Crystal, Case, Method, Remark, Result
amorphous indium gallium oxide with an atomic In:Ga ratio of 1:2, "O atom (bonded to 3 Ga; 3.86 Å from the defect) at interstitial H (charge -1; as a hydroxyl; nearest metals Ga at 2.4 Å, Ga at 2.5 Å, Ga at 2.6 Å, Ga at 2.6 Å and In at 2.8 Å)", LAK on r2SCAN geometries, "such values missed their lab check; a learned potential made the glass; metals trap two of the electrons, and in HSE06 such forms are almost never as stable as charge +1; includes a lasting rearrangement of the glass", ¹⁷O quadrupolar coupling constant C_Q 5.03 MHz
amorphous indium gallium oxide with an atomic In:Ga ratio of 1:5, "O atom (bonded to 1 In and 2 Ga; 3.36 Å from the defect) at interstitial H (charge -1; as a hydroxyl; nearest metals Ga at 2.3 Å, Ga at 2.8 Å, Ga at 2.8 Å, Ga at 2.8 Å and Ga at 3.2 Å)", LAK on r2SCAN geometries, "such values missed their lab check; a learned potential made the glass; the structure isn't a minimum in HSE06; metals trap two of the electrons, and in HSE06 such forms are almost never as stable as charge +1", ¹⁷O quadrupolar coupling constant C_Q 4.26 MHz
amorphous gallium zinc oxide with an atomic Ga:Zn ratio of 2:1, "O atom (bonded to 2 Ga and 1 Zn at 1.79 to 1.98 Å), defect-free, melt-quenched sample 7", r²SCAN, such values missed their lab check; a learned potential made the glass, ¹⁷O quadrupolar coupling constant C_Q 5.77 MHz; η (EFG) 0.88